DFT results

* Nb1 Pd14 Sc1 [P4/mmm], neutral vacancy on the palladium sublattice (site 5 of 5), 32-atom simulation cell, with respect to the elemental phases: HSE06 (remark: doubtful: it includes the strain energy of another functional's geometry) E_form 1.67 eV
* Pt3PdNi4 [P4mm], Cu substituting for Ni (site 2 of 4), 25% Cu: OFR2 density of states within about 0.4 eV of the Fermi energy 1.139 states/eV per atom, spin polarization ratio near the Fermi energy -37.82 %, net spin magnetization integrated over the cell 3.432 μ_B, largest local magnetic moment (spin contribution) 0.898 μ_B
* Sb2 Se2 Te1 [R3̄m], substitutional arsenic on the selenium site, 1 out of 14: r2SCAN+D3(BJ) substitution energy 0.86 eV
* Mg5In [C2]: TM density of states within about 0.4 eV of the Fermi energy 0.412 states/eV per atom
* Mg1 Pb3 S6 Sn2 [P3m1]: r2SCAN (remark: doubtful: the cell's symmetry or starting geometry may have kept it from a lower structure) lattice parameter along the a axis 4.089 Å, lattice constant c 20.29 Å
* N1 Ta1 W1 [P3m1]: r2SCAN theoretical electronic band gap 0.00 eV
* Au2 Ni4 Sn7 [C2/m], (100) slab, d_slab = 13.2 Å: r2SCAN WF 4.55 eV
* Ni3Sn [I4/mmm], (100) surface, 7.5 Å film: r2SCAN surface energy σ 1.86 J m-2
* Cu2 Pd1 Ti2 Zn2 [R3̄m], neutral zinc-on-palladium antisite defect, 28 atoms per supercell: SOGGA density of states within about 0.4 eV of the Fermi energy 0.568 states/eV per atom, spin polarization ratio near the Fermi energy -0.90 %, net spin magnetization integrated over the cell 4.336 μ_B, largest local magnetic moment (spin contribution) 0.468 μ_B
* S6 Se2 V1 W3 [Imm2], substitutional arsenic on the sulfur site (next to 3 W), 1 out of 12: r2SCAN density of states within about 0.4 eV of the Fermi energy 0.442 states/eV per atom
* HfZr2S4Se2 [P-3m1], neutral S-on-Se antisite, 36-atom cell: r2SCAN+D3(BJ) theoretical largest gap near EF 0.884 eV, theoretical energy gap between occupied and unoccupied states 0.884 eV
* Y2AgAl8 [P4/mmm], neutral Ag-on-Al antisite (site 3 of 3), 33-atom cell, from the pure elements: PBEsol E_form -0.28 eV
* FeRh2Ge [I4/mmm], (100) surface, 7.9 Å film: PBEsol average nearest-neighbor distance 2.553 Å, slab thickness between the outermost nuclei 6.056 Å, shortest interatomic distance d_min 2.509 Å
* As3 Cu2 Ga6 P1 Te4 [Fmm2]: HSE06 CuGa₃As₂Te₂–CuGa₃P₂Te₂ mixing energy (P4̄m2 endmembers as reference) 0.892 meV/atom
* B1 C1 Mo2 [Cmcm], (100) slab, d_slab = 7.7 Å: r2SCAN average nearest-neighbor distance 1.991 Å, slab thickness between the outermost nuclei 6.395 Å, shortest interatomic distance d_min 1.710 Å
* Ir1 Sn1 Te4 [C2/m], (010) slab, d_slab = 6.1 Å: optB88-vdW (remark: doubtful: it includes the strain energy of another functional's geometry) surface energy σ 0.71 J m-2
* Ag3TeSe3F [R3m]: PBEsol formation energy per atom -0.24 eV atom⁻¹
* Cu3 In1 [P6₃/mmc], (0001) slab, d_slab = 8.6 Å: MS-PBEl (remark: doubtful: it includes the strain energy of another functional's geometry) surface energy σ 1.07 J m-2
* Ga2 O7 Si2 [P2₁/c], (010) slab, d_slab = 9.4 Å: PBEsol surface energy σ 1.12 J m-2
* Ag1 La2 P4 Pd3 [C222], substitutional gold on the palladium site (4-fold site), 1 out of 9: optB86b-vdW density of states within about 0.4 eV of the Fermi energy 0.342 states/eV per atom
* CuGaOS [P21/c], (001) surface, 5.9 Å film: HSE06 surface energy σ 0.60 J m-2
* Cl6 Cs1 I1 [R3̄m], neutral vacancy on the cesium sublattice, 32 atoms per supercell: HSE06 theoretical largest gap near EF 2.865 eV, theoretical energy gap between occupied and unoccupied states 0.000 eV
* As1 Sc1 Zr2 [Cmcm]: r2SCAN lattice parameter along the a axis 3.607 Å, unit-cell parameter b 10.64 Å, lattice constant c 8.766 Å
* Pt4 Si3 Sr2 [C2], neutral platinum-on-silicon antisite defect (4-fold site), 36-atom simulation cell, with respect to the elemental phases: r2SCAN (remark: doubtful: the cells may differ in a second way, such as a distortion that only some of them made, so their differences needn't come from the stated change) E_form 1.08 eV
* ScZr5Ru4 [P4/mmm], (110) surface, 9.2 Å film: r2SCAN+rVV10 density of states within about 0.2 eV of the Fermi energy 0.828 states/eV per atom
* Föppl-structure LiO, substitutional rhenium on the lithium site (site 1 of 2), 1 out of 16: DSH theoretical energy gap between occupied and unoccupied states 4.016 eV
* ScHfAu4 [P4/mmm], (110) surface, 7.5 Å film: HSE06 theoretical electronic band gap 0.00 eV
* ordered Mg₀.₅Cd₀.₅S₀.₅Se₀.₅ [Cm]: PBEsol me* 0.17 mₑ
* YAP (YAlO₃): LDA (remark: doubtful: it includes the strain energy of another functional's geometry) formation energy per atom -3.73 eV atom⁻¹ [measured: formation enthalpy = -3.7589 eV/atom (perovskite, 298 K)]
* ordered Hg₀.₂Zn₀.₈S₀.₈Se₀.₂ [Imm2]: Stillinger-Weber (force field) (remark: without LO-TO splitting) highest phonon wavenumber at q = 0 (without LO–TO splitting) 456 cm⁻¹
* Mg4VO5 [I4/m]: SevenNet-l3i5 (machine-learned potential) (remark: not the ground state; without LO-TO splitting) highest phonon wavenumber at q = 0 (without LO–TO splitting) 494 cm⁻¹
* As1 La1 O1 Rh1 [P4/nmm], (100) slab, d_slab = 6.1 Å: HSE06 density of states within about 0.2 eV of the Fermi energy 0.281 states/eV per atom